First-principles data

Y3N [P63/mmc] was studied in r2SCAN meta-GGA, where its largest atomic magnetic moment equals 0.37 μ_B, its magnetisation μ0M equals 0.00 T, its magnitude of the spin polarization at the Fermi level equals 0.00 % and its energy change from FM to the most stable non-FM ordering equals -8.5 meV per magnetic atom. Y2MoO5 (yttrium molybdenum oxide) [#62] was studied in r2SCAN meta-GGA, where its largest atomic magnetic moment equals 0.84 μ_B, its magnetisation μ0M equals 0.00 T and its energy change from FM to the most stable non-FM ordering equals -48 meV per magnetic atom. Nb4Fe5Ge3 (niobium iron germanide) [#12] was studied in r2SCAN meta-GGA, where its largest atomic magnetic moment equals 2.61 μ_B, its magnetisation μ0M equals 0.00 T, its magnitude of the spin polarization at the Fermi level equals 0.00 % and its energy change from FM to the most stable non-FM ordering equals -13 meV per magnetic atom. Within r2SCAN+U, Fr2BiCu3F11 (francium bismuth copper fluoride) [#8] (remark: the magnetic order is undecided) is found to have a largest atomic magnetic moment of 0.81 μ_B, a magnetisation μ0M of 0.00 T and an energy change from FM to the most stable non-FM ordering of -25 meV per magnetic atom.